First-principles data

Compound  Symmetry  Method  Remark  Bulk modulus B_0 [GPa]
PdMg  P4/mmm  PET-MAD-S 1.6 (machine-learned potential)  doubtful: it relaxed to a cell whose proportions differ from the given one's by over 8%  92
In2PAs  R3m, no. 160  GFN1-xTB (tight binding)  -  60